Calculated properties

Task: estimate the r2SCAN+rVV10 result for a self-trapped electron polaron in ordered Sr0.5Ca0.5Te0.5Se0.5 (R3m) (remark: no self-trapped carrier was found).
Answer: trapping energy 0.00 eV

Q: What does r²SCAN give for a random alloy of Ga1.5Al0.5O3 (C2/m)?
A: The mixing energy is 3.9 meV/atom, the interaction parameter is 0.052 eV per shared site, the density is 5.40 g/cm³ and the volume above Vegard's law is 0.0 %.

Q: What does HSE06 give for S vacancy in BaAgSF (P4/nmm) (remark: further charges may be stable)?
A: The transition level above valence band (+2/0) is 0.95 eV and the transition level below conduction band (+2/0) is 1.58 eV.

Task: estimate the HSE06 result for S on Br's site in WOBr4 (I4) (remark: further charges may be stable).
Answer: transition level above valence band (+3/+1) 0.19 eV, transition level below conduction band (+3/+1) 1.61 eV, transition level above valence band (+1/-1) 1.23 eV and transition level below conduction band (+1/-1) 0.57 eV

Task: estimate the r²SCAN result for Cd on Ga's site next to In on Ga's site in wurtzite GaN (P63mc).
Answer: binding energy (positive if they attract) (Cd_Ga(+1) + In_Ga(0) → Cd_Ga–In_Ga(+1)) -0.02 eV, binding energy (positive if they attract) (Cd_Ga(0) + In_Ga(0) → Cd_Ga–In_Ga(0)) -0.03 eV and binding energy (positive if they attract) (Cd_Ga(-1) + In_Ga(0) → Cd_Ga–In_Ga(-1)) -0.06 eV

Q: What does r²SCAN give for Y6WO12 (R-3)?
A: The nearest neighbours (W–O) is 1.94 Å and the nearest neighbours (Y–O) is 2.18 Å.

Task: estimate the r²SCAN result for the (0001) surface of La4Ti3O12 (R-3) (La-terminated, with 3 O beneath).
Answer: tensile surface stress averaged over directions -0.7 N/m

Task: estimate the HSE06 result for the (001) surface of Cu2SiSe3 (Cc) (terminated by a half layer of Se, with 2 Cu beneath, from the bulk band edges).
Answer: electron affinity 4.8 eV

Q: What does r²SCAN give for the Ge–Sr exchange defect in Sr2GeO4 (strontium orthogermanate) (Pna21) (charge: 0)?
A: The energy to exchange two nearby atoms is 5.86 eV.

Q: What does r2SCAN with HSE06 band edges give for a vacant S site (VS) in Y2S3 (diyttrium trisulfide) (Pnma) (site 4c at 0.27 0.25 0.19, in the growth that favours it most) (remark: further charges may be stable)?
A: The formation energy with Fermi level in mid gap is -1.09 eV.

Task: estimate the r²SCAN result for the (10-11) surface of Fe3Rh4Zn (R-3m) (terminated by a half layer of Zn, with Rh beneath).
Answer: surface energy 2.4 J/m2

Q: What does r²SCAN give for the (100) surface of Mg4Ag2In5 (P2/m) (terminated by a half layer of In, with In and Mg beneath)?
A: The work function is 4.2 eV.